compound & symmetry & system & theory & remark & result \\
\hline
Ag₃SO₄F & P4̄3m & substitutional cadmium impurity at the silver site (Cd(Ag)), site fraction 1/12 & optB88-vdW & doubtful: it includes the strain energy of another functional's geometry & ΔE_sub -0.8 eV \\
(001)-oriented CoPdNi surface & C2/m & 10.1 Å slab & GGA-PBEsol & - & surface energy γ 2.2 J m⁻² \\
(100)-oriented Rh₂Pt surface & I4/mmm & 4.1 Å slab & mBEEF & - & N(E) within ~0.2 eV of E_F 1.752 states/eV per atom \\
Ag₂CdSnS₃Se & Cm & - & HSE & - & enthalpy of formation -0.5 eV atom⁻¹ \\
La₈Sb₂Te₄SeS & C2/m & - & GGA-PBEsol & - & volume 31 Å^3/atom \\
NiZnAs & P4/nmm & - & r²SCAN & - & N(E) within ~0.4 eV of E_F 0.432 states/eV per atom \\
CoS₂O₆F₂ (cobalt(II) fluorosulfate) & P3̄ & neutral sulfur self-interstitial (Sᵢ), supercell of 33 atoms & LDA+U & - & computed largest spacing between adjacent energy levels near the Fermi level 1.994 eV; computed HOMO-LUMO gap 1.994 eV \\
(110)-oriented Cu₄Si surface & I4/m & 7.9 Å slab & GGA-PBEsol & - & N(E) within ~0.2 eV of E_F 0.341 states/eV per atom \\